DFT results

crystal; case; theory; remark; electronic free energy relative to AbBcA BaCcB stacking with 3×10¹³ holes per cm² [meV per unit cell]; electronic free energy relative to AbBcA BaCcB stacking with 1×10¹³ holes per cm² [meV per unit cell]; electronic free energy relative to AbBcA BaCcB stacking with 0.3×10¹³ holes per cm² [meV per unit cell]; electronic free energy relative to AbBcA BaCcB stacking with no carriers [meV per unit cell]; electronic free energy relative to AbBcA BaCcB stacking with 0.3×10¹³ electrons per cm² [meV per unit cell]; electronic free energy relative to AbBcA BaCcB stacking with 1×10¹³ electrons per cm² [meV per unit cell]
bilayer of α-In2Se3 (fourfold side up) on α-In2Se3 (fourfold side down) midway between AbBcA BaCcB and AbBcA CbAaC stacking; registry given bottom first, anions in caps, symmetric dual-gate FET doping, electronic T = 300 K, frozen ions; rev-vdW-DF2; not checked against measurements; 24.05; 24.10; 24.04; 24.01; 24.03; 24.00